DFT results

- NbTaCN in P3m1: DFT-PBEsol bulk resistivity at room temperature 26.3 micro-ohm cm